[PBE0@PBE] MoW2S3Se3, two-dimensional (2D) nanosheet (remark: doubtful): CBM depth below vacuum = 3.02 eV
[hybrid DFT (HSE06)] GeTe, two-dimensional (2D) nanosheet: CBM depth below vacuum = 3.25 eV
[MS2] Li4OI2, sheet: CBM depth below vacuum = 1.15 eV
[DFT (PBEsol)] Pt2SSe3, sheet, +1.2% biaxial strain in its plane (remark: doubtful): CBM depth below vacuum = 4.62 eV
[DFT (PBE)] GeSb2Se4, sheet (remark: doubtful): CBM depth below vacuum = 4.82 eV
[AM05] B2PN, sheet, -1.5% biaxial strain in its plane: CBM depth below vacuum = 3.17 eV
[DFT (PBE)] BiSbS3, sheet, on the lattice of BiSbSe3 (remark: doubtful): CBM depth below vacuum = 5.69 eV
[DFT (r2SCAN)] GaSe, sheet: CBM depth below vacuum = 3.58 eV
[DFT (PBEsol)] ordered GaTe0.5Se0.5, two-dimensional (2D) nanosheet, +1.5% uniaxial strain along the shortest lattice vector (remark: doubtful): CBM depth below vacuum = 4.52 eV
[MS2] As2Se3, two-dimensional (2D) nanosheet: CBM depth below vacuum = 4.72 eV
[HSE06@PBE] WMoO6, sheet, +0.8% biaxial strain in its plane (remark: doubtful): CBM depth below vacuum = 6.21 eV
[HSE06@PBE] PtS2, two-dimensional (2D) nanosheet: CBM depth below vacuum = 4.41 eV
[revPBE] PtSe2, two-dimensional (2D) nanosheet, biaxial strain ε∥ = +1.2%: CBM depth below vacuum = 4.42 eV
[PBE0@PBE] ordered PdTe0.5Se0.5S, two-dimensional (2D) nanosheet, biaxial strain ε∥ = +1% (remark: doubtful): CBM depth below vacuum = 3.86 eV
[DFT (PBEsol)] ordered Sn3Mg0.5Zn0.5O4, two-dimensional (2D) nanosheet, biaxial strain ε∥ = +1% (remark: doubtful): CBM depth below vacuum = 2.29 eV
[hybrid DFT (HSE06)] GeS, sheet: CBM depth below vacuum = 3.09 eV
[HSE06@PBE] Ga3Se2S, two-dimensional (2D) nanosheet: CBM depth below vacuum = 3.67 eV
[HSE06@PBE] Ga4N3Cl3, two-dimensional (2D) nanosheet, -2% uniaxial strain along the shortest lattice vector (remark: doubtful): CBM depth below vacuum = 3.66 eV
[DFT (r2SCAN)] SnSSe, two-dimensional (2D) nanosheet (remark: doubtful): CBM depth below vacuum = 5.06 eV
[optB88-vdW] Sc2SeTe2, sheet, +2% uniaxial strain in its plane, at right angles to a shortest lattice vector (remark: doubtful): CBM depth below vacuum = 4.42 eV
[r2SCAN+rVV10] WSeTe, two-dimensional (2D) nanosheet, biaxial strain ε∥ = -0.5% (remark: doubtful): CBM depth below vacuum = 3.90 eV
[hybrid DFT (HSE06)] GeSSe, two-dimensional (2D) nanosheet, biaxial strain ε∥ = +0.8% (remark: doubtful): CBM depth below vacuum = 5.30 eV
[PBE0@PBE] ordered GeS0.5Se0.5, two-dimensional (2D) nanosheet: CBM depth below vacuum = 2.81 eV
[DFT (r2SCAN)] ordered W0.5Mo0.5S1.5Se0.5, two-dimensional (2D) nanosheet (remark: doubtful): CBM depth below vacuum = 4.35 eV